{"compound": "InAuPd₂", "space_group": "#123", "method": "WC", "compression modulus [GPa]": 165}
{"compound": "Al₅RhTi₂", "space_group": "#12", "method": "PBEsol", "compression modulus [GPa]": 127}
{"compound": "PbSi₃CGe₃", "space_group": "#156", "method": "PET-OMAD-S (machine-learned potential)", "compression modulus [GPa]": 76}
{"compound": "SrCoCuGa2", "space_group": "P4/mmm", "method": "MACE-MPA-0 (machine-learned potential)", "compression modulus [GPa]": 64}
{"compound": "TiRhCoPb", "space_group": "F-43m", "method": "r2SCAN", "remark": "not the ground state", "compression modulus [GPa]": 163}
{"compound": "GaLiGeO₄", "space_group": "#82", "method": "MACE-MPA-0 (machine-learned potential)", "compression modulus [GPa]": 55}
{"compound": "MgTe", "space_group": "#164", "method": "rev-vdW-DF2", "compression modulus [GPa]": 21}
{"compound": "SnAlAuSe₄", "space_group": "#82", "method": "HSE06", "compression modulus [GPa]": 33}
{"compound": "SnTiPb₂O₆", "space_group": "#225", "method": "PBEsol", "compression modulus [GPa]": 176}
{"compound": "ordered Li₂ScAlSe₁.₅S₂.₅", "space_group": "#1", "method": "PET-MAD-S 1.6+D3(BJ) (machine-learned potential)", "compression modulus [GPa]": 41}
{"compound": "Ru₂La₃Si₃", "space_group": "#12", "method": "PET-OMat-S (machine-learned potential)", "compression modulus [GPa]": 64}
{"compound": "Al₅Ga₂P₇", "space_group": "#160", "method": "PET-OMat-S (machine-learned potential)", "compression modulus [GPa]": 80}
{"compound": "AgAu", "space_group": "#11", "method": "PBEsol", "compression modulus [GPa]": 145}
{"compound": "AlLaSe₃", "space_group": "#167", "method": "MACE-MPA-0+D3(BJ) (machine-learned potential)", "remark": "doubtful: the cell is unstable against strain in DFT", "compression modulus [GPa]": 74}
{"compound": "YCrCo6", "space_group": "P4/mmm", "method": "LDA", "remark": "doubtful", "compression modulus [GPa]": 215}
{"compound": "CaAuZn2Ga", "space_group": "I4mm", "system": "on the lattice of SrAuZn2Ga", "method": "HSE06", "compression modulus [GPa]": 50}
{"compound": "KCd4Bi3", "space_group": "P4/mmm", "method": "PBEsol", "compression modulus [GPa]": 29}
{"compound": "Bi₅InSr₂", "space_group": "#65", "method": "PET-MAD-S 1.6 (machine-learned potential)", "compression modulus [GPa]": 42}
{"compound": "Zr6RuSi2", "space_group": "P-62m", "system": "on the lattice of Zr6RuGa2", "method": "SevenNet-l3i5 (machine-learned potential)", "compression modulus [GPa]": 100}
{"compound": "Hf₃Ge₂SiN₈", "space_group": "#160", "method": "SevenNet-0 (machine-learned potential)", "compression modulus [GPa]": 225}
{"compound": "Co₅Ti₃", "space_group": "#123", "method": "EAM (force field)", "compression modulus [GPa]": 143}
{"compound": "Zn₄CoTi₅", "space_group": "#123", "method": "r2SCAN", "compression modulus [GPa]": 136}
{"compound": "CoAg₂Ru₂", "space_group": "#160", "method": "MACE-MPA-0 (machine-learned potential)", "compression modulus [GPa]": 151}
{"compound": "Zr3CuN", "space_group": "Cmcm", "method": "PET-MAD-S 1.6 (machine-learned potential)", "compression modulus [GPa]": 125}
{"compound": "Co₈WNb", "space_group": "#83", "method": "MACE-MPA-0 (machine-learned potential)", "compression modulus [GPa]": 224}
{"compound": "CeCoAl4", "space_group": "Cmcm", "method": "PET-OMat-S (machine-learned potential)", "compression modulus [GPa]": 86}
{"compound": "Pb3F4Br2", "space_group": "P-3m1", "method": "SevenNet-l3i5 (machine-learned potential)", "compression modulus [GPa]": 10}
{"compound": "wurtzite HgTe", "space_group": "P63mc", "system": "on the lattice of CdTe", "method": "PET-OMat-S+D3(BJ) (machine-learned potential)", "compression modulus [GPa]": 44, "measured": "unstrained HgTe (4-coordinated): bulk modulus = 42.3 GPa"}
{"compound": "ZrCoMnSi₂", "space_group": "#119", "method": "r2SCAN", "remark": "doubtful", "compression modulus [GPa]": 156}
{"compound": "Pd₈Ta", "space_group": "#139", "method": "PBEsol", "compression modulus [GPa]": 216}
{"compound": "Co₆WTa₅", "space_group": "#71", "method": "PBEsol", "compression modulus [GPa]": 252}
{"compound": "Pb₂SnHg₃As₃Sb₃", "space_group": "#8", "method": "PBEsol", "compression modulus [GPa]": 43}